PBE+D3 run on monoclinic Hg₃S₂Se (space group C2, No. 5) finished: transverse speed of sound in a polycrystal = 1.262 km/s, elastic Debye temperature = 143.0 K
B3LYP run on orthorhombic PbBaPI (space group Pmm2, No. 25) finished: calculated band gap = 1.0 eV
GGA-PBEsol run on orthorhombic CoFeB₂ (space group Pmn2₁, No. 31), (010)-plane biaxial strain: -1.5% finished: calculated band gap = 0.0 eV
HSE run on monoclinic WCu₂Na₂O₆ (space group C2/m, No. 12) finished: net moment = 0.0 μB per atom
GGA-PBE run on γ-titanium monohydride (space group P4₂/mmc, No. 131) finished: volume = 10 Å³ per atom
Stillinger-Weber (force field) run on orthorhombic ZnHgCdTe₃ (space group Imm2, No. 44), (001)-plane biaxial strain: -1.5% finished: volume = 31 Å³ per atom
PET-MAD-S 1.6 (machine-learned potential) run on LiPSe2 (space group Cc) finished: energy of formation = -0.6 eV per atom
GW (G0W0 from LDA) run on InAlSb2 (space group P-4m2), -1% uniaxial strain along [100] finished: calculated smallest direct gap = 0.945 eV
r²SCAN run on tetragonal CuMo (space group P4/mmm, No. 123) finished: calculated band gap = 0.0 eV
TPSS run on orthorhombic Nb₂AsP (space group Imm2, No. 44), (001)-plane biaxial strain: -1% finished: calculated band gap = 0.0 eV
PET-OMat-S (machine-learned potential) run on Ba2FeTaO6 (space group P4/mmm) (remark: not the ground state) finished: bulk modulus = 142 GPa
HSE run on monoclinic Y₃Ga₂ScN₆ (space group Cm, No. 8), in the ScGa₂In₃N₆ lattice finished: calculated band gap = 3.3 eV